Cl-terminated Si(001)-(2×1) with rebonded SB steps, reaction H2(g) + Cl* → H* + HCl(g) (exchange with a surface group; the two bonds swap partners) at a surface Si atom that is rebonded to a step, periodic surface cell, 4.73 nm²
functional: RPBE//r2SCAN+rVV10
remark: not checked against measurements
pre-reaction adsorption energy, negative when bound: 0.13 eV
E(separated products) − E(separated reactants): 0.53 eV
reaction energy ΔE, separated reactants → adsorbed products (before desorption): 1.23 eV

OH-terminated α-cristobalite SiO<sub>2</sub>(101) with 4.9 OH nm⁻² as single silanols, reaction O-H* + NbF5 → O-NbF4* + HF (first ligand exchange), slab area 1.63 nm² per cell
functional: HSE06-D3(BJ)//r2SCAN+rVV10
remark: not checked against measurements
reactant E<sub>ad</sub> (negative for exothermic adsorption): -1.19 eV
net energy change from isolated reactants to isolated products: -0.22 eV
energy of reaction ΔE<sub>r</sub> at the most favourable site studied (reactants and products both separated): -0.68 eV
ΔE (separated reactants → adsorbed products, before desorption): -1.09 eV
desorption energy of the gaseous byproduct: 0.87 eV